Calculated properties

Ta<sub>3</sub>NbV<sub>4</sub>Al<sub>4</sub> [Pmm2]; PBEsol; polycrystalline longitudinal sound velocity 5.993 km s⁻¹; speed of sound (shear waves, polycrystal) 3.361 km s⁻¹; Debye characteristic temperature from elastic data 450.0 K